Computed values

Task: estimate the GGA-PBE result for orthorhombic GaAlAsP (No. 25).
Answer: hole effective mass mh* harmonically averaged over directions 0.210 mₑ